Calculated properties

- Al2Au2Y(100) surface (I4/mmm, no. 139), 4.1 Å film: DFT-PBEsol electronic density of states near the Fermi level (within about 0.2 eV) 1.205 states/eV per atom
- V3W3Mo2 (Immm): r2SCAN-L electronic density of states near the Fermi level (within about 0.2 eV) 0.569 states/eV per atom